Simulation summary

HSE06 on r2SCAN geometries predicts that the recoil ejection of HfF from the surface of rearranged form of amorphous HfO2 with F, then modified (O replaced by 2 F: 1.7 per nm²) (Hf at z_top − 1.76 Å (z_top = highest atom), HfF kicked as one unit along the outward normal, bonded to the surface via 1 Hf-O and 6 Hf-F, A = 1.19 nm², T = 0 K) (remark: not checked against measurements; a learned potential made the glass) has a frozen-geometry removal energy E_rem of neutral HfF of 22.55 eV.

HSE06 on r2SCAN geometries gives the recoil ejection of H2O from the surface of hydroxylated α-cristobalite SiO₂(101) (4.9 OH/nm², as single silanols) with 0.6 HCl/nm² added (1.63 nm² cell at 0 K, H₂O (no covalent bonds to the surface, O 0.34 Å under the highest atom) kicked as a whole along the outward normal) (remark: not checked against measurements) a frozen-geometry removal energy E_rem of neutral H₂O of 0.62 eV.

PBEsol on r2SCAN geometries gives the recoil ejection of O from the surface of fluorinated MgO(111), with 13.1 bridging F per nm² (kick along the outward normal to the O atom, which has 6 O-Mg bonds to the surface and lies 2.18 Å below the highest atom, 0.91 nm² cell at 0 K) (remark: not checked against measurements) an unrelaxed removal energy of neutral O (all atoms fixed) of 10.17 eV.

PBEsol on r2SCAN geometries predicts that the recoil ejection of O from the surface of bare α-Al2O3(0001) (kick 50° from the outward normal at a random open azimuth to the O atom, which has 3 O-Al bonds to the surface and lies 0.14 Å below the highest atom, 1.37 nm² cell at 0 K) (remark: not checked against measurements) has an unrelaxed removal energy of neutral O (all atoms fixed) of 9.47 eV.

r2SCAN+rVV10 on r2SCAN geometries gives the recoil ejection of Br from the surface of bromine-modified germanium (100) (starting surface: clean, p(2×2) asymmetric dimers, amount added: 4.7 atoms/nm²) (primary knock-on atom Br in the topmost position, 1 Br–Ge bond to the slab, directed along the normal toward vacuum, 1.28 nm² cell, 0 K) (remark: the same calculation in r2SCAN missed its lab check on differences between elements' cohesive energies) an unrelaxed removal energy of neutral Br (all atoms fixed) of 3.19 eV.

r2SCAN+rVV10 on r2SCAN geometries predicts that the recoil ejection of Cu from the surface of clean Cu(110) + 8.4 Cl/nm² (θ = 0° kick along the outward normal to Cu, anchored by 7 Cu-Cu and 2 Cu-Cl bonds, 1.82 Å below the highest atom, 0.72 nm² cell, 0 K) (remark: the same calculation in r2SCAN missed its lab check on differences between elements' cohesive energies) has an unrelaxed removal energy of neutral Cu (all atoms fixed) of 4.78 eV.

r²SCAN gives the recoil ejection of TiO from the surface of O-substituted TiN(100) (8.4 O per nm² on N sites), initially bare (outward-normal kick to the whole TiO group incl. shared ligands, 2 Ti-N, 2 Ti-O and 4 O-Ti bonds to the surface, Ti 0.36 Å below the highest atom, 0.71 nm² cell, 0 K) (remark: not checked against measurements) a frozen-geometry removal energy E_rem of neutral TiO of 10.75 eV.

r²SCAN gives the recoil ejection of NH3 from the surface of AlN(0001), with NH2 on three in four of the top Al atoms and NH3 on the rest (kick along the outward normal to the group NH3 as a whole, which has 1 N-Al bond to the surface and whose N lies 0.61 Å below the highest atom, 1.00 nm² cell at 0 K) (remark: not checked against measurements) a frozen-geometry removal energy E_rem of neutral NH₃ of 2.46 eV.

PBEsol on r2SCAN geometries predicts that the recoil ejection of Cl from the surface of monolayer MoS₂ decorated with Cl at 2.9 per nm² (primary knock-on atom Cl in the topmost position, 1 Cl–Mo bond to the slab, directed along the normal toward vacuum, 1.40 nm² cell, 0 K) (remark: not checked against measurements) has an unrelaxed removal energy of neutral Cl (all atoms fixed) of 3.62 eV.

PBEsol on r2SCAN geometries predicts that the recoil ejection of Cl from the surface of reconstructed amorphous InGaZnO₄ with OH, plus 1.7 HCl per nm² (primary knock-on atom Cl in the topmost position, 1 Cl–Ga bond to the slab, directed along the normal toward vacuum, 1.16 nm² cell, 0 K) (remark: not checked against measurements; a learned potential made the glass) has an unrelaxed removal energy of neutral Cl (all atoms fixed) of 4.70 eV.

r²SCAN gives the recoil ejection of RuO from the surface of initially bare Ru(0001), then modified (added O: 1.3 per nm²) (kick along the outward normal to the group RuO as a whole with ligands that it shared with its neighbours, which has 9 Ru-Ru and 2 O-Ru bonds to the surface and whose Ru lies 1.09 Å below the highest atom, 0.76 nm² cell at 0 K) (remark: this method missed its lab check on differences between elements' cohesive energies) a frozen-geometry removal energy E_rem of neutral RuO of 9.95 eV.

RPBE on r2SCAN geometries gives the recoil ejection of MoH from the surface of clean Mo(110) + 4.8 H/nm² (collective kick of the MoH unit (shared ligands in) along the surface normal, outward, 10 Mo–Mo, 1 Mo–H and 2 H–Mo bonds to the surface, Mo at −1.10 Å relative to the highest atom, 0.84 nm² cell, 0 K) (remark: the same calculation in r2SCAN missed its lab check on differences between elements' cohesive energies) a frozen-geometry removal energy E_rem of neutral MoH of 7.97 eV.

r2SCAN+rVV10 on r2SCAN geometries gives the recoil ejection of GaF from the surface of GaN(10-10) terminated by one F per surface Ga atom and one H per surface N atom (whole GaF group kicked along the outward surface normal, 3 Ga–N bonds to the surface, group's Ga atom 1.60 Å below the topmost atom, 0.99 nm² cell, 0 K) (remark: not checked against measurements) a frozen-geometry removal energy E_rem of neutral GaF of 7.05 eV.

r²SCAN gives the recoil ejection of SiF3 from the surface of Si₀.₅Ge₀.₅(100)(2×1) with one H at each end of every dimer, after taking up 4.9 × 10¹⁴ HF/cm² (SiF₃ recoiling as a unit along the outward normal, bound to the surface by 1 Si–Ge bond, its Si initially 1.44 Å below the uppermost atom, 1.22 nm² supercell at 0 K) (remark: not checked against measurements) a frozen-geometry removal energy E_rem of neutral SiF₃ of 3.21 eV.

RPBE on r2SCAN geometries gives the recoil ejection of Ti from the surface of bare C54-TiSi2(001) (θ = 0° kick along the outward normal to Ti, anchored by 2 Ti-Ti and 8 Ti-Si bonds, 0.07 Å below the highest atom, 1.57 nm² cell, 0 K) (remark: not checked against measurements; the free atom's calculated spin isn't the real one's) an unrelaxed removal energy of neutral Ti (all atoms fixed) of 6.51 eV.

r2SCAN+rVV10 on r2SCAN geometries predicts that the recoil ejection of N from the surface of NH₂/NH-terminated β-Si₃N₄(10-10) (4.5 and 4.5 nm⁻², respectively) (N bonded to 3 Si atoms of the slab and 2.70 Å lower than the highest atom, initial velocity along the outward normal, 1.32 nm² supercell, T = 0 K) (remark: not checked against measurements) has an unrelaxed removal energy of neutral N (all atoms fixed) of 11.23 eV.

HSE06 on r2SCAN geometries predicts that the recoil ejection of I from the surface of Si(100)-(2×1), with one H on each dimer atom, then modified (H replaced by I: 1.7 per nm²) (kick along the outward normal to the I atom, which has 1 I-Si bond to the surface and is outermost, 1.18 nm² cell at 0 K) (remark: the same calculation in r2SCAN missed its lab check on differences between elements' cohesive energies) has an unrelaxed removal energy of neutral I (all atoms fixed) of 3.07 eV.

r²SCAN gives the recoil ejection of W from the surface of initially bare W(110), then modified (added F: 4.7 per nm²) (kick along the outward normal to the W atom, which has 10 W-W and 1 W-F bonds to the surface and lies 1.59 Å below the highest atom, 0.85 nm² cell at 0 K) (remark: this method missed its lab check on differences between elements' cohesive energies; the free atom's calculated spin isn't the real one's) an unrelaxed removal energy of neutral W (all atoms fixed) of 9.47 eV.

RPBE on r2SCAN geometries predicts that the recoil ejection of Ta from the surface of bare cubic TaN(100) (Ta bonded to 5 N atoms of the slab and 0.35 Å lower than the highest atom, initial velocity along the outward normal, 0.77 nm² supercell, T = 0 K) (remark: not checked against measurements) has an unrelaxed removal energy of neutral Ta (all atoms fixed) of 8.29 eV.